Calculated properties

We ran DFT-LDA on Al2GaSb2As (I4mm, tetragonal) (remark: doubtful: it includes the strain energy of another functional's geometry) and found that its E_f is 0.0 eV/atom.
When Sr3Bi2 (R-3c) is calculated with PET-MAD-S 1.6 (machine-learned potential), the E_f is -1.0 eV/atom.
We ran HSE06+D3(BJ) on NbVS4 (C2/m) and found that its E_f is -1.2 eV/atom.
When OsSbP (Pmn21) is calculated with rSCAN, the E_f is -0.3 eV/atom.